Calculated properties

NaLi2B3C3 (100) [Pnma, No. 62] / DFT (r2SCAN) / work function φ 2.5 eV
Ta2V4InSn [P4/mmm], (112) surface / DFT (r2SCAN) / work function φ 4.6 eV
NiAs-type MnSb [P63/mmc], (10-10) surface / DFT (r2SCAN) / work function φ 4.6 eV
Cs4AgSb2Cl12 [P4/mmm], (112) surface / DFT (r2SCAN) / work function φ 5.6 eV
CoNiB (011) [Fmmm, No. 69] / DFT (r2SCAN) / work function φ 4.7 eV
C16TeS2 (001) [P-1, No. 2] / r2SCAN+rVV10 / work function φ 4.3 eV
1T-vanadium disulfide (0001) / r2SCAN+rVV10 / work function φ 5.8 eV
SmMoMnGe2 (102) [P4/nmm, No. 129] / DFT (r2SCAN) / work function φ 4.3 eV
Mn3PtGa2 [P-6m2], (11-20) surface / DFT (r2SCAN) / work function φ 4.6 eV
VO [C2/m], (101) surface / DFT (r2SCAN) / work function φ 3.1 eV
FeNi2 [Immm], (101) surface / DFT (r2SCAN) / work function φ 5.0 eV
Hf2IrCu (110) [Fm-3m, No. 225] / DFT (r2SCAN) / work function φ 4.1 eV
NiCo3Te8 (0001) [P-3m1, No. 164], no spin / DFT (r2SCAN) / work function φ 5.0 eV
Ta6ReAu (321) [Pm-3, No. 200] / DFT (r2SCAN) / work function φ 4.0 eV
MnCo3 (114) [Immm, No. 71] / DFT (r2SCAN) / work function φ 4.7 eV
Pd5Se (21-1) [C2/m, No. 12] / DFT (r2SCAN) / work function φ 5.0 eV
MgCr2C [P63/mmc], (0001) surface / DFT (r2SCAN) / work function φ 3.8 eV
W4Mo (310) [I4/m, No. 87] / DFT (r2SCAN) / work function φ 4.8 eV
ZrNbFe2Co2AlSn [P-4m2], (113) surface / r2SCAN+rVV10 / work function φ 4.2 eV
Mn4Ga3Ge (111) [P4/mmm, No. 123] / DFT (r2SCAN) / work function φ 4.3 eV
Mn2Fe3Ge3 (010) [Cmcm, No. 63] / DFT (r2SCAN) / work function φ 4.6 eV
Au2AgPb (110) [Fm-3m, No. 225] / r2SCAN+rVV10 / work function φ 4.6 eV
CsCl-type VMn (211) / DFT (r2SCAN) / work function φ 3.9 eV
perovskite strontium ferrate(IV), (210) face / DFT (r2SCAN) / work function φ 4.2 eV
Nb2Mn (102) [I4/mmm, No. 139], no spin / DFT (r2SCAN) / work function φ 3.8 eV
NbSi (010) [Cmcm, No. 63] / DFT (r2SCAN) / work function φ 4.6 eV
MoFe2Ga4 (101) [I4/mmm, No. 139] / DFT (r2SCAN) / work function φ 4.2 eV
ZrWC2 (10-14) [R-3m, No. 166] / DFT (r2SCAN) / work function φ 3.4 eV
hexagonal-diamond germanium (10-10) / DFT (r2SCAN) / work function φ 4.6 eV; vs expt.: Ge (Fd-3m): work function = 5.02 eV (photoemission)
TaNiB (021) [Pmmn, No. 59], no spin / DFT (r2SCAN) / work function φ 4.6 eV
MnCoAs (10-11) [P-62m, No. 189] / DFT (r2SCAN) / work function φ 4.3 eV
Pt2Cd2In3 (010) [Cmc2_1, No. 36] / DFT (r2SCAN) / work function φ 4.2 eV